First-principles data

We ran DFT (r2SCAN) on LaIrSb (Pnma) and found that its magnitude of the Ir quadrupole coupling constant is 199 MHz and its max. NQR freq. (Ir) is 105 MHz.